Simulation summary

PBEsol on r²SCAN geometries run on substitutional B on the Ti site in amorphous Ti38B25N37, mean over sites (remark: not checked against measurements; a learned potential made the glass; some hops don't start from their lowest state; sites were chosen for an easy hop of the host's atom) finished: energy barrier for hopping into an adjacent Ti vacancy = 0.79 eV